First-principles data

When wurtzite cadmium selenide (+4.5% shear strain between [0001] and [11-20]) is calculated with PBEsol, the electron effective mass m* is 0.05 m0. In the lab, unstrained CdSe (wurtzite, P63mc) shows an electron mass of 0.13 m_e (300 K).